Computed values

| Compound | Space group | System | Theory | Fermi-level DOS per atom [states/(eV atom)] |
|---|---|---|---|---|
| cubic Cu | Fm-3m | isolated 0.51 nm thick (110) slab, 4 ML thick | RPBE on rescaled r2SCAN geometries | 0.366 |
| Ir | Fm-3m | free-standing 1.33 nm thick (111) film, 6 atomic layers | PBEsol + non-self-consistent spin-orbit coupling on rescaled r2SCAN geometries | 1.11 |